Simulation summary

## Mg3Ga2P4(1 0 0) slab (space group C2/c, no. 15)
r²SCAN+rVV10 results
surface energy: 0.57 J/m²

## V5Ga2C3(10-11) slab (space group R-3m, no. 166)
DFT (r2SCAN) results
surface energy: 2.32 J/m²

## Y3ZrO(2 2 1) slab (space group Pm-3m, no. 221)
DFT (r2SCAN) results
surface energy: 1.21 J/m²

## Li2Ge2O5 (space group Ccc2), (010) surface
DFT (r2SCAN) results
surface energy: 0.45 J/m²

## Ir3Si (space group I4/mcm), (112) surface
DFT (r2SCAN) results
surface energy: 2.73 J/m²

## germanium monosulfide(0 1 0) slab (space group Cmcm, no. 63)
r²SCAN+rVV10 results
surface energy: 0.13 J/m²

## Ba6AgO2(2 0 -1) slab (space group C2/m, no. 12)
DFT (r2SCAN) results
surface energy: 0.28 J/m²

## Hf2ZnN(1 3 0) slab (space group Cmcm, no. 63)
DFT (r2SCAN) results
surface energy: 1.95 J/m²

## CaMnSnO4(0 1 3) slab (space group Pnma, no. 62)
r²SCAN+U results
surface energy: 0.74 J/m²

## LaRu2Si2(0 0 1) slab (space group I4/mmm, no. 139)
DFT-PBEsol results
surface energy: 1.47 J/m²

## orthorhombic magnesium germanium nitride(1 2 0) slab (space group Pna21, no. 33)
r²SCAN+rVV10 results
surface energy: 2.13 J/m²

## BaRhIn3Sn(1 0 1) slab (space group Pmma, no. 51)
DFT (r2SCAN) results
surface energy: 0.69 J/m²

## Ti2Ni-type Hf2Co(3 1 1) slab, non-spin-polarized
DFT (r2SCAN) results
surface energy: 2.12 J/m²

## PrNHCl(0 0 1) slab (space group Pnma, no. 62)
r²SCAN+rVV10 results
surface energy: 0.44 J/m²

## CeCu2Zn3(11-20) slab (space group P6/mmm, no. 191)
DFT (r2SCAN) results
surface energy: 1.33 J/m²

## Mg7In5 (space group Cmmm), (201) surface
DFT (r2SCAN) results
surface energy: 0.53 J/m²

## ordered In0.5Al0.5Sb(1 1 3) slab (space group P-4m2, no. 115)
DFT (r2SCAN) results
surface energy: 0.62 J/m²

## Mn3Pd7 (space group Cmmm), (131) surface
r²SCAN+rVV10 results
surface energy: 1.98 J/m²

## Cd4OS3(3 3 1) slab (space group P-43m, no. 215)
DFT (r2SCAN) results
remark: may be polar
surface energy: 0.59 J/m²

## Zr3O(1 1 1) slab (space group Cmmm, no. 65)
DFT (r2SCAN) results
surface energy: 1.90 J/m²

## MgIrSb(1 1 1) slab (space group F-43m, no. 216)
DFT (r2SCAN) results
surface energy: 0.94 J/m²

## Tb5Tl3(1 1 1) slab (space group I4/mcm, no. 140)
DFT (r2SCAN) results
surface energy: 1.07 J/m²

## Ba3SeO6(10-14) slab (space group R-3, no. 148)
DFT (r2SCAN) results
surface energy: 0.70 J/m²

## Hf2Zr2N3(1 0 1) slab (space group C2/m, no. 12)
DFT (r2SCAN) results
surface energy: 1.74 J/m²